DFT results

Formula; Space group; Method; Result
ordered Mg0.25Zn0.75O; Cm; GGA-PBE; ΔEf -1.75 eV/atom
Sn2Si; Imma; r²SCAN; "unit-cell edge length a 4.333 Å; lattice constant b 4.375 Å; lattice constant c 18.75 Å"